When the reaction O-H* + Ru(tmm)(CO)3 → O-Ru(CO)3(tmm·H)* (Ru(tmm)(CO)3 = tricarbonyl(trimethylenemethane)ruthenium) at a full inhibitor layer of octylphosphonic acid (bound by OctPO3H2 + OH* → PC8H18O3* + H2O; 0.7 per nm²) on methylated amorphous SiO2 with 2.8 × 10¹⁴ Si-CH3/cm² and 1.4 × 10¹⁴ OH/cm² (SiOCH model) (lateral cell area 1.45 nm², under 10 Pa of gas) is calculated with transition-state theory on ωB97M-V//r²SCAN+rVV10 (remark: not checked against measurements; one patch of a glass that a learned potential made; the slab may have a lower form; with estimated vibrations), the log10 of the first-order rate constant for reaction of the adsorbed species, in s⁻¹, at 250 °C is -12.5.